Computed values

At the DFT-PBE level, a neutral Y-on-Ta antisite (site 1 of 2) in LaYTa2O8 in P2 (24-atom cell, from the pure elements) (remark: doubtful) shows a defect formation energy of 3.92 eV. At the r2SCAN+rVV10 level, a neutral tellurium interstitial (Te_i) in MnBi2Se2Te2 in P1, No. 1 (28-atom cell, from the pure elements) (remark: doubtful: it includes the strain energy of another functional's geometry) shows a defect formation energy of 1.70 eV. According to DFT-PBEsol, a neutral vacant magnesium site (VMg) in ordered Mg0.75Zn0.25O in Pm-3m, No. 221 (32-atom cell, from the pure elements) has a defect formation energy of 7.56 eV. At the DFT-PBE level, a neutral vacant oxygen site (VO) (next to 1 Ge and 1 Zr) in ordered ZrGe0.5Si0.5O4 in P-4m2, No. 115 (24-atom cell, from the pure elements) shows a defect formation energy of 3.86 eV. According to DFT-PBEsol, a neutral Zn vacancy in Zn2GaAl3O8 in R-3m (28-atom cell, from the pure elements) has a defect formation energy of 6.50 eV. At the DFT-PBEsol level, a neutral As interstitial in In2Ga2PAs3 in R3m (32-atom cell, from the pure elements) shows a defect formation energy of 2.57 eV. According to DFT-PBE, a neutral vacant sulfur site (VS) in spinel CdCr2S4 (28-atom cell, from the pure elements) has a defect formation energy of 2.68 eV. At the DFT-PBEsol level, a neutral aluminum-on-copper antisite (AlCu) in Al-Cu compound AlCu in R-3m, No. 166 (32-atom cell, Al-rich) shows a defect formation energy of 0.09 eV.